Calculated properties

With r2SCAN meta-GGA, we obtain for Au₆CdAg (Cmmm) a ΔEf of -0.11 eV per atom.